Computed values

## AlAs2B4P3 (R3m, #160)
LDA results
formation energy: -0.17 eV/atom

## AlGaNi2 (P6_3/mmc, #194)
SCAN results
remark: doubtful: it includes the strain energy of another functional's geometry
formation energy: -0.53 eV/atom

## I6In2NaY (R3, #146)
LDA results
formation energy: -1.27 eV/atom

## LaLuV2O8 (I-4m2)
r²SCAN results
formation energy: -3.28 eV/atom

## NbPdGa (I4mm)
RPA@r2SCAN results
formation energy: -0.50 eV/atom

## In3GaAsSb3 (Pm)
MACE-MPA-0 (machine-learned potential) results
formation energy: -0.14 eV/atom

## MgHg2Te3 (I-4m2)
PBEsol+D3(BJ) results
remark: doubtful: it includes the strain energy of another functional's geometry
formation energy: -0.25 eV/atom

## AgGa2Ta (P4/mmm, #123)
PBEsol results
formation energy: -0.09 eV/atom

## La3Zn (P4/mmm, #123)
LDA results
remark: doubtful: it includes the strain energy of another functional's geometry
formation energy: -0.09 eV/atom

## Ba2SrMg (F-43m)
HSE06 results
formation energy: 0.05 eV/atom

## Pb7Se8Sn (Fm-3m, #225)
HSE06 results
formation energy: -0.58 eV/atom

## Ag6N2O6SSe (R3, #146)
MACE-MPA-0 (machine-learned potential) results
formation energy: -0.31 eV/atom

## TiNb2Al9 (Fmmm)
r²SCAN results
formation energy: -0.47 eV/atom

## AlAsC2W4 (P-6m2, #187)
PBEsol results
formation energy: 0.06 eV/atom

## HfSn2S5Se (P3m1)
HSE06+D3(BJ) results
formation energy: -0.98 eV/atom

## Al5N2P3 (R3m, #160)
PBEsol results
formation energy: -0.61 eV/atom

## stannite Cu2HgSiTe4
OFR2 results
formation energy: -0.12 eV/atom

## FeB-type zirconium monogermanide
AM05 results
remark: doubtful: it includes the strain energy of another functional's geometry
formation energy: -0.90 eV/atom

## CsPS3 (Immm, #71)
r²SCAN results
formation energy: -0.87 eV/atom

## Ga6PdY (P4/mmm, #123)
PBEsol results
formation energy: -0.46 eV/atom

## AuIn2Pd5 (I4/mmm, #139)
optB88-vdW results
formation energy: -0.41 eV/atom

## C5Nb2Si2Zr (P3m1, #156)
MS-PBEl results
formation energy: 0.02 eV/atom

## BaCl4I4Sr3 (I4mm, #107)
HSE06 results
formation energy: -2.28 eV/atom

## LiIrTe2 (P-3m1)
PET-OMAD-S (machine-learned potential) results
formation energy: -0.48 eV/atom